1. cubic HfO2: r2SCAN B0 278 GPa [lab value: HfO2 (PbCl2 type, Pnma): bulk modulus = 340 GPa]
2. layered hexagonal NSc: WC calculated Eg^dir 1.106 eV [lab value: NSc (rock-salt, Fm-3m): smallest direct gap = 2.1 eV]
3. tetragonal GeHfO4 (I-4m2, no. 119), at 6 GPa: r²SCAN+rVV10 calculated band gap Eg 3.8 eV
4. monoclinic AlCdClS2 (P2/m, no. 10), at 1.5 GPa: r2SCAN CBM effective mass 0.29 m_0
5. cuprite Cu2O, -1.2% isotropic strain within the (110) plane: GW (G0W0 from LDA) calculated Eg^dir 1.368 eV [lab value: unstrained Cu2O (Pn-3m): band gap = 2.2 eV (0 K)]
6. rhombohedral C3Hf2NTi2 (R-3m, no. 166), -1% isotropic strain within the (0001) plane: PET-OMat-S (machine-learned potential) strain energy Es 3.708 meV per atom, ⟨σ∥⟩ (tension positive) -5.354 GPa
7. tetragonal BaFeO6Sn2 (P4/mmm, no. 123): MACE-MPA-0 (machine-learned potential) minimum optical phonon frequency ω_min at the Γ point (imaginary modes negative) -206.9 cm-1
8. rhombohedral BaO6SrZr2 (R3m, no. 160): PBE calculated Eg^dir 3.453 eV